First-principles data

amorphous multicomponent oxide with In, Ga and Zn cations in a mole ratio of 2:1:3, O atom (bonded to 3 In and 1 Zn; 2.28 Å from the defect) at an O vacancy (charge +2; the missing O was bonded to 2 In and 2 Zn; nearest metals Zn at 1.8 Å, In at 2.6 Å, Zn at 2.6 Å, In at 2.7 Å and In at 3.4 Å) | r2SCAN meta-GGA (remark: such values missed their lab check; a learned potential made the glass; includes a lasting rearrangement of the glass) | ¹⁷O quadrupolar coupling constant C_Q 2.06 MHz | asymmetry parameter of the nuclear quadrupole interaction 0.85
bare, unpassivated (111) Cu2O, O atom (bonded to C, and to Cu of the surface; accepting an H bond from O) of intact adsorbed acetylacetone (enol), coverage = 0.81/nm2 | PBEsol ΔSCF on r2SCAN+rVV10 geometries (remark: its lab check passed, but had no case like this; another termination may be more stable; the surface is metastable, as it has a lower form; includes a rearrangement of the slab; less sure, as electrons probably drifted into a level that the hole pulls down) | O 1s core-level binding energy (CLBE, from the surface's pre-adsorption vacuum level, aligned to one measured peak) 537.57 eV | O 1s binding energy shift relative to the substrate peak 1.57 eV
C interstitial near the SiO2/4H-SiC(1-100) interface, 0.6 Å into the amorphous SiO2 from interface 2, bonded to 1 O + 1 Si at charge +2, bonded to 3 Si at charge -2, Fermi level at the VBM of 4H-SiC, against graphite | HSE06 hybrid DFT (remark: one site in one model; not checked against measurements) | defect formation energy in charge state +2 3.93 eV | defect formation energy in charge state +1 3.63 eV | defect formation energy in charge state 0 4.35 eV
the aqueous cleavage of the Si-C bond of Si(OH)3-C2H5 (a cluster model of a low-k film, as made or after a plasma) by HF2⁻, 3 further explicit waters, etchant at 1 mol/L, an alternative to the lowest path found, dissociative path | ωB97M-V/C-PCM//B3LYP-D4 (remark: this method missed its lab check; rough, as a constrained structure stands in for a saddle) | Gibbs energy of activation at 25 °C taken as the largest increase from the reactants or any preceding minimum 191.9 kJ/mol
gas-phase formation of SiBr3CH2CH3 and Al(C2H5)2Br from SiBr4 and Al(C2H5)3 via ligand exchange | ωB97M-V//ωB97X-D3(BJ) (remark: not checked against measurements) | enthalpic barrier at 298 K from infinitely separated reactants along the singlet reaction path 71.7 kJ/mol
m-HfO2 (001) slab in vacuum (P21/c, 6 cation layers), 2×1, bare, 1 Mg for Hf and 1 O vacancy per cell (53 Å²), dopants in the cation layer just beneath the outermost one | r2SCAN+rVV10 (remark: not checked against measurements) | average ECN of Mg 4.9 | average length of the bonds formed by magnesium 2.007 Å | average Bader effective charge of Mg 1.68 e | smallest separation between magnesium and a vacant oxygen site 2.18 Å | bond-vector change averaged over bonds far from the dopants 0.09 Å
the reaction Ni(CH2CHCH2)2* → Ni(CH2CHCH2)* + CH2CHCH2* on Si-terminated NiSi2(111) precovered with 5.2 I per nm², 1.15 nm² cell | r2SCAN+rVV10//rev-vdW-DF2 (remark: the same calculation in rev-vdW-DF2 missed its lab check on clean surfaces' barriers) | energy barrier for the surface reaction from the adsorbed initial state 0.27 eV | transition-state level on the energy profile, with the gas-phase reactant as zero -1.80 eV | difference in gas-referenced transition-state energy between the covered and clean surfaces (covered − clean) 1.23 eV
(100)-(2×1) Si0.5Ge0.5 with one F on each dimer atom, etch step F(g) → F (on the site's own Ge), with the surface's Ge-F parted, and Si-F formed (the first reaction of F• near the Ge-Si back bond of (*Si)GeF3; once the site has reacted with 2 F2), initial bond lengths at one Ge site: Ge–F 1.70, 1.74, 1.75 Å, Ge–Si 2.38 Å, cell area 1.22 nm² | r2SCAN+rVV10 (remark: this method missed its lab check on barriers; another bond may react more easily; no saddle was found; one random arrangement of the alloy; semilocal DFT tends to lower or remove radicals' barriers) | activation barrier relative to the initial state 0.00 eV
reaction Ta(N(CH3)2)5(g) + 2 SiH3N(CH3)2(g) → TaSi2(s) + 7 CH3NCH2(g) + 13/2 H2(g) | RPBE//rev-vdW-DF2 (remark: this method missed its lab check, putting depositions too far uphill) | electronic energy change of the reaction, ΔE 6.19 eV | Gibbs free energy change at 200 °C for gaseous reactants and products each at 1 bar -2.19 eV | Gibbs free energy change at 300 °C for gaseous reactants and products each at 1 bar -3.65 eV | Gibbs free energy change at 400 °C for gaseous reactants and products each at 1 bar -5.13 eV
monoclinic HfO2 [No. 14], O vacancy neighboring S incorporated on the O sublattice, charge -1, spin 1/2, on the O site with 3 Hf at a mean 2.08 Å and the O site with 3 Hf at a mean 2.08 Å, about C1 symmetry, nucleus: Hf with 7 O at 2.05 to 2.24 Å, 3.49 Å from the atom with the most spin | HSE06 hybrid DFT (remark: hardly checked against measurements for such a metal; this charge is never the stable one; the orbital term is left out, and may be large; the isotropic part lacks core polarization) | hafnium-177 hyperfine interaction tensor eigenvalue closest to zero 11.6 MHz | hafnium-177 hyperfine interaction tensor eigenvalue with the middle absolute value 12.5 MHz | hafnium-177 hyperfine interaction tensor eigenvalue farthest from zero 12.7 MHz
zircon-type HfSiO4, H interstitial defect neighboring antisite Si on the Hf sublattice, charge 0, spin 1/2, about C1 symmetry, nucleus: Si with 3 O at 1.68 to 1.74 Å, part of the defect and with the most spin | PBEsol on HSE06 geometries (remark: this charge is never the stable one) | local spin population from Voronoi analysis 0.523 electrons
m-ZrO2, C incorporated on the O sublattice neighboring Al incorporated on the Zr sublattice, charge 0, spin 1/2, on the O site with 3 Zr at a mean 2.09 Å, about C1 symmetry, nucleus: O with 4 Zr at 2.12 to 2.37 Å, 2.84 Å from the atom with the most spin | HSE06 hybrid DFT (remark: this charge is never the stable one) | p-orbital spin population in the atom's PAW sphere 0.011 electrons